Computed values

According to DFT-PBEsol, CrCoCuCd (P4/nmm, no. 129) has a density of 8.945 g/cm³, a mean distance to the nearest neighbour of 2.535 Å, a lattice constant a of 3.884 Å, a lattice constant c of 7.062 Å and a mean distance from the Cd site to its 8 nearest neighbours of 2.624 Å.
At the DFT-r2SCAN level, WVSi₃C₅ (P3m1, no. 156) shows a density of 5.673 g/cm³, a mean distance to the nearest neighbour of 1.910 Å, a lattice constant a of 3.094 Å, a lattice constant c of 13.39 Å and a mean distance from the V site to its 4 nearest neighbours of 1.960 Å.
According to DFT-PBEsol, Pr₂Hf₂O₅S₂ (I4/mmm, no. 139) has a density of 7.057 g/cm³, a mean distance to the nearest neighbour of 2.257 Å, a lattice constant a of 3.947 Å, a lattice constant c of 23.65 Å and a mean distance from the Hf site to its 5 nearest neighbours of 2.025 Å.
According to DFT-r2SCAN, Pb₄SO₃ (P4̄3m, no. 215) has a density of 7.641 g/cm³, a mean distance to the nearest neighbour of 2.488 Å, a lattice constant a of 5.824 Å and a mean distance from the Pb site to its 4 nearest neighbours of 2.533 Å.
At the DFT-PBEsol level, Hg₆S₃SeTe₂ (Cm, no. 8) shows a density of 7.827 g/cm³, a mean distance to the nearest neighbour of 2.594 Å, a lattice constant a of 16.01 Å, a lattice constant b of 4.344 Å, a lattice constant c of 10.38 Å and a β of the conventional cell of 106.1 °.
According to DFT-HSE06, Cs₂LiRhF₆ (Fm3̄m, no. 225) has a density of 5.093 g/cm³, a mean distance to the nearest neighbour of 2.242 Å, a lattice constant a of 8.611 Å and a mean distance from the Cs site to its 12 nearest neighbours of 3.048 Å.
At the DFT-PBEsol level, PbMn6Te7 (R3m) (remark: doubtful) shows a density of 5.309 g/cm³, a mean distance to the nearest neighbour of 2.713 Å, a lattice constant a of 4.452 Å, a lattice constant c of 78.16 Å and a mean distance from the Mn site to its 4 nearest neighbours of 2.700 Å.
According to DFT-PBEsol, FeSO₄ (C2/c, no. 15) has a density of 2.944 g/cm³, a mean distance to the nearest neighbour of 1.566 Å, a lattice constant a of 8.084 Å, a lattice constant b of 5.275 Å, a lattice constant c of 8.068 Å and a β of the conventional cell of 94.95 °. Experimentally, FeSO4 (orthorhombic) has a density of 3.65 g/cm³ (298 K).
According to DFT-r2SCAN, VMo₃B₄ (Cmc2₁, no. 36) (Cmc21 site ordering, fraction of unlike pairs = 50%) has a density of 7.912 g/cm³, a mean distance to the nearest neighbour of 2.053 Å, a lattice constant a of 6.112 Å, a lattice constant b of 8.964 Å and a lattice constant c of 5.854 Å.
At the DFT-r2SCAN level, TaN (P6₃mc, no. 186) shows a density of 12.45 g/cm³, a mean distance to the nearest neighbour of 1.966 Å, a lattice constant a of 3.138 Å, a lattice constant c of 6.097 Å and a shortest distance from Ta to another atom of 1.966 Å. Experimentally, TaN (ε, hexagonal, P-62m) has a density of 14.3 g/cm³.
At the DFT-r2SCAN level, MgAu₄In₂ (I4/mmm, no. 139) shows a density of 12.14 g/cm³, a mean distance to the nearest neighbour of 2.790 Å, a lattice constant a of 6.763 Å, a lattice constant c of 6.230 Å and a mean distance from the Mg site to its 4 nearest neighbours of 2.755 Å.
According to DFT-PBEsol, La₃Si₂ (P4/mbm, no. 127) has a density of 5.869 g/cm³, a mean distance to the nearest neighbour of 2.874 Å, a lattice constant a of 7.829 Å, a lattice constant c of 4.366 Å and a mean distance from the La site to its first shell of neighbours of 3.184 Å. As measured, it has a density of 5.633 g/cm³ (X-ray) and a = 7.87, c = 4.5 Å.
At the rVV10 level, AlGa₃Sn₄S₄ (Pm, no. 6) (at p = 3 GPa) (remark: doubtful: the cells may differ in a second way, such as a distortion that only some of them made, so their differences needn't come from the stated change) shows a density of 4.954 g/cm³, a mean distance to the nearest neighbour of 2.449 Å, a shortest distance from Sn to its first shell of neighbours of 2.704 Å, a longest distance from Sn to its first shell of neighbours of 2.754 Å and a change in volume of -8.850 %.
According to DFT-r2SCAN, CrHfF6 (I4/mmm) (spins alternating (101) planes) has a density of 4.192 g/cm³ and a mean distance to the nearest neighbour of 1.989 Å.
According to DFT-r2SCAN, CrRuIr₂ (P4/mmm, no. 123) (remark: doubtful) has a density of 16.21 g/cm³, a mean distance to the nearest neighbour of 2.687 Å, a lattice constant a of 3.813 Å, a lattice constant c of 3.787 Å and a mean distance from the Cr site to its 12 nearest neighbours of 2.690 Å.
According to DFT-r2SCAN, PdPt₄Ni₃ (I4/mmm, no. 139) has a density of 16.14 g/cm³, a mean distance to the nearest neighbour of 2.630 Å, a lattice constant a of 3.841 Å, a lattice constant c of 14.82 Å and a mean distance from the Pd site to its 12 nearest neighbours of 2.729 Å.